First-principles data

compound	space group	theory	remark	formation energy from the elements [eV/atom]
La$_2$AlSi (lanthanum aluminum silicide)	Amm2, orthorhombic	PET-OMat-S (machine-learned potential)	-	-0.58
Co$_3$Ni$_4$ intermetallic	R3, rhombohedral	WC	doubtful: it includes the strain energy of another functional's geometry	0.00